Computed values

MoCr3O8 (Cmmm), 3 GPa; DFT (PBE); magnetic moment 0.67 μ_B/atom